Simulation summary

formula & space group & functional & result & lab value \\
\hline
ordered In$_{0.5}$Ga$_{0.5}$As$_{0.5}$P$_{0.5}$ & R3m, No. 160 & r2SCAN+rVV10 & density 5.03 g/cm³; energy above competing phases 88 meV/atom; cohesive energy 3.42 eV/atom & - \\
Zr$_{4}$Zn$_{2}$O & Fd$\bar{3}$m, No. 227 & r2SCAN meta-GGA & density 7.07 g/cm³; energy above competing phases -10 meV/atom; cohesive energy 5.13 eV/atom; states at Fermi level 0.39 per eV per atom & - \\
Ca3AlSb3 & Pnma & r2SCAN meta-GGA & density 4.09 g/cm³; energy above competing phases -16 meV/atom; cohesive energy 3.52 eV/atom & density = 4.14 g/cm³ (theoretical density from unit cell) \\
Dy2ZnS4 & Pnma & r2SCAN+rVV10 & density 5.21 g/cm³; energy above competing phases 38 meV/atom & - \\
RhHgTl$_{3}$ & C2/m, No. 12 & r2SCAN+rVV10 & density 12.85 g/cm³; energy above competing phases 81 meV/atom; cohesive energy 2.68 eV/atom; states at Fermi level 0.43 per eV per atom & - \\
K2Si4O9 & P63/m & r2SCAN+rVV10 & density 3.11 g/cm³; energy above competing phases -20 meV/atom; cohesive energy 6.03 eV/atom & K2Si4O9 (phase not stated): density = 2.335 g/cm³ \\
potassium nickel phosphate & Pna2$_{1}$, No. 33 & r2SCAN+U & density 3.26 g/cm³; energy above competing phases 28 meV/atom & - \\
CuSbS$_{3}$ & R$\bar{3}$, No. 148 & r2SCAN+D4 & density 4.50 g/cm³; energy above competing phases 37 meV/atom & - \\
CaV$_{4}$O$_{10}$ & Pmm2, No. 25 & r2SCAN+U & density 3.45 g/cm³; energy above competing phases 39 meV/atom & - \\
Fe$_{3}$Ir$_{5}$ & Cmmm, No. 65 & r2SCAN meta-GGA & density 17.25 g/cm³; energy above competing phases 42 meV/atom; cohesive energy 6.32 eV/atom; states at Fermi level 0.82 per eV per atom & - \\
ordered KTe$_{0.5}$S$_{1.5}$ & P2$_{1}$/c, No. 14 & r2SCAN meta-GGA & density 2.58 g/cm³; energy above competing phases -74 meV/atom; cohesive energy 3.03 eV/atom & - \\
HfTi$_{2}$N & C2/m, No. 12 & r2SCAN meta-GGA & density 8.07 g/cm³; energy above competing phases 87 meV/atom; cohesive energy 6.16 eV/atom; states at Fermi level 0.62 per eV per atom & - \\
ordered Cd$_{0.5}$Zn$_{0.5}$Te & I$\bar{4}$2d, No. 122 & r2SCAN+rVV10 & density 5.77 g/cm³; energy above competing phases 4 meV/atom; cohesive energy 2.53 eV/atom & - \\
Ba$_{2}$ZnIn$_{3}$ & Cm, No. 8 & r2SCAN+rVV10 & density 6.26 g/cm³; energy above competing phases 18 meV/atom; cohesive energy 2.90 eV/atom; states at Fermi level 0.44 per eV per atom & - \\
ordered Ga$_{0.75}$Al$_{0.25}$P & I$\bar{4}$2m, No. 121 & r2SCAN+rVV10 & density 3.71 g/cm³; energy above competing phases 3 meV/atom; cohesive energy 3.95 eV/atom & - \\
CuAs & P6$_{3}$/mmc, No. 194 & r2SCAN meta-GGA & density 7.28 g/cm³; energy above competing phases 62 meV/atom; cohesive energy 3.33 eV/atom; states at Fermi level 0.42 per eV per atom & - \\
Sr2TmTaO6 & P21/c & HSE06 hybrid DFT & density 7.48 g/cm³; energy above competing phases -45 meV/atom & - \\
Zr$_{5}$BN$_{4}$ & I4/m, No. 87 & r2SCAN meta-GGA & density 6.93 g/cm³; energy above competing phases 20 meV/atom; cohesive energy 7.10 eV/atom; states at Fermi level 0.26 per eV per atom & - \\
CaHgSn & P63mc & r2SCAN meta-GGA & density 7.56 g/cm³; energy above competing phases -44 meV/atom; cohesive energy 2.53 eV/atom; states at Fermi level 0.12 per eV per atom & - \\
Sc$_{4}$CoPd$_{3}$ & P4/mmm, No. 123 & r2SCAN meta-GGA & density 6.69 g/cm³; energy above competing phases 7 meV/atom; cohesive energy 4.90 eV/atom; states at Fermi level 0.51 per eV per atom & - \\
HfZr$_{5}$N$_{6}$ & C2/m, No. 12 & r2SCAN meta-GGA & density 8.30 g/cm³; energy above competing phases 27 meV/atom; cohesive energy 7.23 eV/atom; states at Fermi level 0.31 per eV per atom & - \\
CaCe$_{2}$ThN$_{4}$ & Cmmm, No. 65 & r2SCAN meta-GGA & density 7.53 g/cm³; energy above competing phases 37 meV/atom; cohesive energy 6.02 eV/atom; states at Fermi level 0.64 per eV per atom & - \\
orthorhombic yttrium manganate & - & r2SCAN+U & density 5.60 g/cm³; energy above competing phases 7 meV/atom & YMnO3 (hexagonal, P63cm): density = 5.14 g/cm³ (single crystal) \\
tetraarsenic triselenide & Pnma, No. 62 & r2SCAN meta-GGA & density 4.08 g/cm³; energy above competing phases 2 meV/atom; cohesive energy 2.82 eV/atom & - \\